{"compound": "gas-phase reaction FeI → Fe + I", "method": "PBE0-D3(BJ)", "remark": "a ground state's spin is unsure", "Fe-I distance to the leaving ligand in the reactant [Å]": 2.430, "total Wiberg-Mayer bond order to the leaving ligand": 0.87, "relaxed force constant of the bond that breaks [N/m]": 152, "Bader charge on the leaving ligand in the reactant [e]": -0.49, "electronic dissociation energy to unrelaxed fragments [kJ/mol]": 254}